{"compound": "ZrTiC", "space_group": "C2/m", "system": "(110) surface, 12.2 Å film", "method": "DFT (PBEsol)", "γ_surf [J/m2]": 2.74}
{"compound": "PdAu4Ag3", "space_group": "I4/mmm", "method": "EAM (force field)", "bulk modulus [GPa]": 147}
{"compound": "CaMgAl4", "space_group": "F-43m", "method": "OFR2", "density of states within about 0.4 eV of the Fermi energy [states/eV per atom]": 0.471}
{"compound": "BaScSn", "space_group": "P4/nmm", "system": "(100) surface, 9.9 Å film", "method": "DFT (r2SCAN)", "⟨dNN⟩ [Å]": 3.170, "separation of the film's two opposite outermost atomic planes [Å]": 8.114, "shortest interatomic distance d_min [Å]": 2.910}
{"compound": "aluminium telluride", "space_group": "R-3", "method": "SevenNet-l3i5 (machine-learned potential)", "formation energy from the elements [eV per atom]": -0.35, "experiment": "Al2Te3 (phase not stated): formation enthalpy -78 kcal/mol, or -0.676 eV/atom (298 K, combustion microbomb calorimetry)"}
{"compound": "Mn3Co4Ga", "space_group": "I4/mmm", "method": "DFT (r2SCAN)", "net magnetization [μB per atom]": 1.52}
{"compound": "stannous oxide", "space_group": "P2₁2₁2₁", "method": "hybrid DFT (HSE06)", "computed lowest direct bandgap [eV]": 1.435, "experiment": "SnO (P4/nmm): smallest direct gap 2.27 eV"}
{"compound": "Ga₄AlAs₃Sb₂", "space_group": "Cm", "system": "neutral vacant arsenic site (VAs) (next to 1 Al and 3 Ga), 30 atoms per supercell, pure elements as reference", "method": "DFT (r2SCAN)", "remark": "doubtful", "formation enthalpy [eV]": 3.75}